First-principles data

Q: What does rVV10 give for AlB$_{3}$As$_{4}$ [Amm2]?
A: The theoretical minimum direct band gap is 0.619 eV.

Task: estimate the mBJ result for NaOH [Pbcm].
Answer: theoretical minimum direct band gap 6.801 eV